DFT results

| crystal | case | functional | remark | lower limit of log10 of the uptake rate on Cu(111) over that on SiOCH (150 °C) | lower limit of log10 of the uptake rate on Cu(111) over that on SiOCH (250 °C) | lower limit of log10 of the uptake rate on Cu(111) over that on SiOCH (350 °C) | upper limit of log10 of the uptake rate on Cu(111) over that on SiOCH (150 °C) | upper limit of log10 of the uptake rate on Cu(111) over that on SiOCH (250 °C) | upper limit of log10 of the uptake rate on Cu(111) over that on SiOCH (350 °C) |
|---|---|---|---|---|---|---|---|---|---|
| bare Cu(111) versus methylated amorphous SiO2 (a model of SiOCH), with 2.8 Si-CH3 and 1.4 OH per nm² | initial uptake of dichlorobis(cyclopentadienyl)hafnium with no inhibitor, precursor at 10 Pa | transition-state theory on optB88-vdW//r²SCAN+rVV10 (no better than guessing on published processes) | r2SCAN+rVV10 missed its lab check on sticking probabilities; first steps on ideal surfaces, not a film's selectivity; one patch of a glass that a learned potential made; the limits are for a further step that takes 1 s or no time; the slab may have a lower form; this approach missed its lab check on selectivity; uptake on Cu(111) may be too high | -7.3 | -7.8 | -6.5 | 0.0 | 0.3 | 0.5 |